Computed values

| Crystal | Symmetry | Functional | Bulk modulus [GPa] |
|---|---|---|---|
| monoclinic Ca2OCl2 | P21/c | r2SCAN | 46 |
| LaSbTe | Pnma | r2SCAN+rVV10 | 57 |
| tetragonal Pd3Cu2O5 | P42/m | r2SCAN+U | 173 |
| tetragonal Cd4SeS3 | I-42m | r2SCAN+rVV10 | 61 |